Experimentally, Fe3Al (Fm-3m) has an ordered moment of 2.14 μB (ordered bcc, for Fe, Fe site with eight Fe neighbours). According to PBEsol, D03-ordered triiron aluminide has a DOS near EF (about ±0.4 eV) of 1.044 states/eV per atom, a spin polarization near the Fermi level of -20.39 % and a largest on-site spin moment of 2.300 μB.
According to optB88-vdW, Ba₂Mg₂Ga intermetallic [P-1] has a DOS near EF (about ±0.4 eV) of 0.675 states/eV per atom.
At the r2SCAN level, Ca_Sc (site 1 of 2) in yttrium scandium antimonide (YSc₃Sb₄) [Cmmm] (1 out of 12) shows a DOS near EF (about ±0.4 eV) of 0.160 states/eV per atom.
At the vdW-DF3-opt1 level, Nb₃W₂Mo intermetallic [P4mm] shows a DOS near EF (about ±0.4 eV) of 0.654 states/eV per atom.
According to HSE06, Ba₆Ag₅Ga intermetallic [C2/m] has a DOS near EF (about ±0.4 eV) of 0.686 states/eV per atom.
At the r2SCAN level, Sr_La in La₃HfBi₅ intermetallic [P6₃/mcm] (1 out of 12) shows a DOS near EF (about ±0.4 eV) of 0.320 states/eV per atom.
According to PBEsol, a 2D sheet of cobalt platinum selenide (CoPtSe₄) has a DOS near EF (about ±0.4 eV) of 0.788 states/eV per atom.
According to HSE12s, neutral In_La (14-fold site) in lanthanum indium carbide (La₉In₃C₂) [P-3m1] (28-atom supercell) has a DOS near EF (about ±0.4 eV) of 0.603 states/eV per atom.
According to PBEsol, Pt_Co in zirconium tantalum cobalt silicide (ZrTaCoSi₂) [I-4m2] (1 out of 5) has a DOS near EF (about ±0.4 eV) of 0.826 states/eV per atom, a spin polarization near the Fermi level of -4.19 %, a total spin magnetic moment of the cell of 5.608 μB and a largest on-site spin moment of 0.958 μB.
At the r2SCAN+rVV10 level, a neutral Sr interstitial in Sr2IrNi [R3m] (28-atom cell) shows a DOS near EF (about ±0.4 eV) of 1.014 states/eV per atom.
According to PBEsol, O_N in lanthanum indium nitride (La₆In₂N) [Fm-3m] (1 out of 4) has a DOS near EF (about ±0.4 eV) of 1.066 states/eV per atom.
At the rMS-RPBEl level, magnesium iridium phosphide (MgIrP) [Pnma] shows a DOS near EF (about ±0.4 eV) of 0.315 states/eV per atom.